DFT results

tetragonal iridium monosilicide in P4/nmm, tetragonal | HSE06 | electronic DOS in a window of about ±0.2 eV centered on the Fermi energy 0.451 states/eV per atom | average Fermi velocity 6.619 10⁵ m/s
tetragonal Ti$_{2}$Ru$_{3}$IrAl$_{2}$ in P4/mmm, tetragonal | optB88-vdW | mean atomic volume 14 Å^3/atom
HfCoNiSi3 in R3m, at 8 GPa | r2SCAN+rVV10 | electronic DOS in a window of about ±0.2 eV centered on the Fermi energy 0.310 states/eV per atom
tetragonal CuIn$_{3}$As$_{2}$Se$_{2}$ in P$\bar{4}$m2, tetragonal | SCAN0 | calculated band gap 1.1 eV
tetragonal Cs$_{3}$KSe$_{2}$ in P$\bar{4}$m2, tetragonal | PET-OMAD-S (machine-learned potential) | VRH shear modulus G 5.25 GPa | Young's modulus (Voigt–Reuss–Hill average) 14.11 GPa | stiffness matrix element C11 20.93 GPa | stiffness matrix element C12 13.85 GPa | stiffness matrix element C13 10.37 GPa | stiffness matrix element C33 23.94 GPa
orthorhombic Ga$_{2}$NSb in Pmc2$_{1}$, orthorhombic, P = 8 GPa | SOGGA | mean atomic volume 17 Å^3/atom
rhombohedral B$_{5}$P$_{2}$AsSb$_{2}$ in R3m, rhombohedral | PBEsol | Debye temperature Θ$_{D}$ from the average sound velocity 638.3 K
CaZn3Bi2N6 in P1 | PET-OMAD-S (machine-learned potential) | mean atomic volume 15 Å^3/atom
orthorhombic La$_{2}$NiCu in Amm2, orthorhombic | MS1 | mean atomic volume 24 Å^3/atom
tetragonal Sr$_{5}$Ga in P4/mmm, tetragonal | AM05 | mean atomic volume 44 Å^3/atom
tetragonal Cu$_{2}$STe in P$\bar{4}$m2, tetragonal | HSE06 | Debye temperature Θ$_{D}$ from the average sound velocity 203.6 K
Ag₄PbSiS₆ in Cm | LDA | polycrystalline transverse sound velocity 1.590 km/s | Debye temperature Θ$_{D}$ from the average sound velocity 191.8 K
rhombohedral Ba$_{2}$OsBiO$_{6}$ in R$\bar{3}$, rhombohedral | MACE-MPA-0 (machine-learned potential) (remark: not the ground state) | mean atomic volume 16 Å^3/atom
Li2BaO2 in P-3m1 | PBEsol | mean atomic volume 14 Å^3/atom
orthorhombic CaZr$_{2}$TeO$_{8}$ in Cmmm, orthorhombic, biaxially strained by +3% in the (001) plane | HSE06 | mean atomic volume 13 Å^3/atom
MgCd3S2Se2 in R3m, -2% biaxial strain in the (0001) plane | PET-OMat-S (machine-learned potential) | mean atomic volume 21 Å^3/atom
Zn6S3Te2Se in C2 | r2SCAN | electron effective mass m* 0.17 m_e
tetragonal Ga$_{2}$CS in P$\bar{4}$m2, tetragonal | SCAN | mean atomic volume 16 Å^3/atom
orthorhombic IrNi$_{5}$ in Cmmm, orthorhombic, biaxially strained by -1.5% in the (010) plane | HSE06 (remark: doubtful: the cell isn't fully relaxed) | mean atomic volume 12 Å^3/atom
tetragonal Zn$_{4}$S$_{3}$Se in P$\bar{4}$m2, tetragonal, P = 4 GPa | PBEsol | lowest zone-center optical phonon frequency (negative if imaginary) 61.55 1/cm | orientationally averaged electronic relative permittivity ε$_{r}$,∞ 6.388 | n$_{avg}$ (long-wavelength limit, mean over directions) 2.527 | n$_{e}$ − n$_{o}$ -0.005
tetragonal NiPtCu$_{8}$ in P4/m, tetragonal, +1.6% biaxial strain in (001), no Poisson relaxation | r2SCAN | total energy per atom referenced to zero strain 6.724 meV per atom | mean in-plane stress σ$_{∥}$ (positive = tensile) 5.481 GPa
orthorhombic TiCuZnAl in Pmmm, orthorhombic | vdW-DF-C09 (remark: without LO-TO splitting) | ω$_{max}$(Γ) 372 1/cm
orthorhombic PdNi$_{2}$AgSn$_{2}$ in Cmmm, orthorhombic, biaxially strained by +2.4% in the (100) plane | r2SCAN | distance from palladium to the furthest atom in its first coordination sphere 2.728 Å | strain along the (100) plane normal -2.471 %
monoclinic Fe$_{2}$CoMn$_{3}$ in P2/m, monoclinic | PBEsol (remark: not the ground state; doubtful) | electronic DOS in a window of about ±0.2 eV centered on the Fermi energy 1.464 states/eV per atom